First-principles data

Crystal; Functional; Remark; Reaction energy relative to isolated adsorbed species, without coadsorbate interactions [eV]
the reaction WHOF3* + H* → WOF3* + H2* on W(110); r2SCAN+rVV10//rev-vdW-DF2; this method puts whole depositions too far uphill; 0.19